With r2SCAN, we obtain for Mn3Ir13 [Amm2] (remark: not the ground state) a V/N of 14.1 Å³/atom. Calculations on Ag3TaSSe3 [R3m] (+1% biaxial strain in the (11-20) plane) with PBEsol yield a hole effective mass (harmonic mean over directions) of 0.632 m₀, a ΔE vs. the undeformed cell of 0.731 meV atom⁻¹ and a half-trace of the in-plane stress tensor (compression negative) of 0.444 GPa. With rVV10, we obtain for C2H7N3S2 [P-1] a bulk modulus B of 24 GPa. Calculations on Hf2CN [P4/nmm] with LDA (remark: doubtful: it includes the strain energy of another functional's geometry) yield a relative energy E_rel (reference: Pmm2 ordering) of 13.00 meV atom⁻¹. With r2SCAN, we obtain for V4RhPt [F-43m] a crystal density of 10.39 g/cc, a mean NN distance of 2.554 Å, an a of 6.844 Å and a mean bond length between the V site and its 6 nearest neighbours of 2.420 Å. With rVV10, we obtain for C20H12N4NiS8 [P-1] (at 3 GPa) an electronic DOS in a window of about ±0.4 eV centered on the Fermi energy of 0.101 states/eV per atom, a spin polarization near EF of -3.43 % and a largest local magnetic moment (spin contribution) of 0.180 μ_B. Calculations on MgCdCu3Sn [P63mc] (on the lattice of MgCdCu3Ga) with r2SCAN yield a mean NN distance of 2.554 Å and a mean bond length between the Sn site and its 6 nearest neighbours of 2.505 Å. With r2SCAN, we obtain for ordered Ba0.75Sr0.25NiO2 [Imm2] (+1% uniaxial strain along [001]) (remark: doubtful) a hole effective mass (harmonic mean over directions) of 1.286 m₀. Calculations on BeAg2HfS4 [I-42m] with PBEsol yield a V/N of 20.4 Å³/atom. Calculations on Ta3GaC2 [P63/mmc] with HSE06 yield a computed bandgap energy of 0.00 eV. Calculations on Cr4IrCoSi2 [P-4m2] with PBEsol+SOC (remark: doubtful) yield an electronic DOS in a window of about ±0.2 eV centered on the Fermi energy of 0.810 states/eV per atom, a largest local magnetic moment (spin contribution) of 1.881 μ_B and a maximum magnitude of the site-projected orbital moment of 0.067 μ_B. With PBEsol, we obtain for Co2Ag3Al3 [P4/mmm] (at 10 GPa) a magnetic moment of 0.09 μB per atom. With RS-DDH, we obtain for ordered Ba0.25Ca0.75S [P4/mmm] (on the lattice of BaSr3S4) a computed lowest direct bandgap of 3.763 eV. Calculations on ordered Cs0.25Rb0.75GdSe2 [R-3m] with HSE06 yield a bulk modulus B of 36 GPa. With r2SCAN, we obtain for quadruple perovskite SrCu3Sn4O12 a Hill shear modulus of 97.23 GPa, a Hill-averaged Young's modulus of 250.6 GPa, a c11 of 352.2 GPa, a c12 of 120.1 GPa, a c44 of 86.36 GPa and a largest local magnetic moment (spin contribution) of 0.649 μ_B. Calculations on ordered TlCd0.5Zn0.5F3 [Fm-3m] with r2SCAN yield an electron effective mass of 0.58 m₀.